Calculated properties

crystal  case  method  remark  Arrhenius activation energy of molecular desorption (250 °C) [eV]  log10 of the rate constant of molecular desorption in s⁻¹ (150 °C)  log10 of the rate constant of molecular desorption in s⁻¹ (250 °C)  log10 of the rate constant of molecular desorption in s⁻¹ (350 °C)
a-Al2O3 with an OH site density of 7.2 sites/nm²  trimethylindium adsorbed on a full inhibitor layer of (dimethylamino)trimethylsilane (bound by SiMe3(NMe2) + H* → SiC3H9* + C2H7N; 2.7 per nm²), 1.11 nm² cell  transition-state theory on optB88-vdW//r²SCAN+rVV10  not checked against measurements; one patch of a glass that a learned potential made; the slab has a lower form; with estimated vibrations  0.72  7.7  9.4  10.5